Computed values

When Mo substituting for Al at the Σ3 (111)[1-10] symmetric tilt grain boundary in CsCl-type RhAl (substituting on the most compressed Al site, one solute atom per 0.61 nm²) is calculated with r2SCAN (remark: not checked against measurements), the segregation energy from a substitutional site in bulk RhAl (negative if bound) is -0.27 eV.